Calculated properties

When the barium copper gold oxide Ba₂CuAuO₄ [No. 123] is calculated with PBEsol+DMFT (remark: doubtful: the run may have ended in a false, metastable or unconverged electronic or spin state), the maximum long-time d-shell magnetic moment in the paramagnetic phase is 0.019 μ_B, the largest unscreened (instantaneous) d-shell local moment is 0.468 μ_B and the effective mass enhancement is 1.001.
When the beryllium zinc cadmium telluride BeZnCdTe₃ [No. 9] is calculated with r²SCAN, the directionally averaged hole effective mass (harmonic mean) is 0.329 m₀, the G_H is 24.54 GPa, the Young's modulus (Voigt–Reuss–Hill average) is 63.04 GPa, the highest zone-center phonon frequency of the computed cell is 434.3 cm-1, the formation energy referenced to the Cc phases of BeCd₂Te₃ and BeZn₂Te₃ is 3.698 meV/atom and the ν_VRH is 0.285.
When the silver zinc tin sulfide Ag₂ZnSnS₄ [No. 82] (under 4 GPa pressure) is calculated with HSE06, the change in cell volume is -5.850 %.
When the barium strontium tungsten oxide BaSr₂W₂O₉ [No. 160] is calculated with SOGGA11, the electron effective mass m* is 0.92 m₀.
We ran WC on SSe₂Y₂ [No. 71] ((100) biaxial strain, ε = -1.5%) and found that its elastic strain energy is 5.452 meV/atom and its average in-plane stress (tensile positive) is -2.057 GPa.
We ran HSE06+BSE on Ca₂ClO₃Sc [No. 129] and found that its RI at 589 nm (incl. excitons) is 2.033.
We ran MACE-MPA-0 (machine-learned potential) on the lutetium scandium aluminum oxide LuSc₂AlO₆ [No. 146] and found that its elastic modulus C44 is 87.88 GPa, its highest zone-center phonon frequency of the computed cell is 633.8 cm-1, its formation energy referenced to the R3 phases of LuSc₃O₆ and LuAl₃O₆ is 29.01 meV/atom, its ν_VRH is 0.294, its longitudinal sound speed in the polycrystalline material is 7.237 km/s and its S-wave velocity of the polycrystalline material is 3.909 km/s.
We ran HSE06 on Ba₃S₂Se [No. 164] and found that its calculated direct band gap is 3.087 eV.